DFT results

PBEsol gives perovskite-type BaZrO3 in which aluminum replaces 1 of the zirconium atoms and fluorine replaces 1 of the oxygen atoms in 8 formula units (most favorable arrangement found, cell and ions relaxed, space group P4, referred to pseudo-cubic axes a ≤ b ≤ c) (remark: not checked against measurements; its symmetry isn't settled; includes local shifts around the defects) a polar displacement parallel to a averaged over zirconium sites of 0.000 Å, a mean polar off-centring of zirconium along the b axis of 0.000 Å, an average polar displacement of Zr along c of 0.037 Å and an ionic dipole moment per unit volume from formal charges of 2.7 μC cm⁻².

r2SCAN+rVV10 gives perovskite-type SrZrO3 in which gallium replaces 1 of the zirconium atoms and fluorine replaces 1 of the oxygen atoms in 8 formula units (most favorable arrangement found, cell and ions relaxed, space group P1, referred to pseudo-cubic axes a ≤ b ≤ c) (remark: not checked against measurements; includes local shifts around the defects) a polar displacement parallel to a averaged over zirconium sites of 0.001 Å, a mean polar off-centring of zirconium along the b axis of 0.006 Å and an average polar displacement of Zr along c of 0.024 Å.